{"compound": "K5Cl3Br2", "space_group": "C2/m", "method": "LDA", "remark": "doubtful: it includes the strain energy of another functional's geometry", "formation energy from the elements [eV atom⁻¹]": -2.04}
{"compound": "Na2PdC2", "space_group": "P-3m1", "system": "B substituting for C, 1 in 12", "method": "r2SCANh", "theoretical highest occupied to lowest unoccupied eigenvalue gap [eV]": 0.000}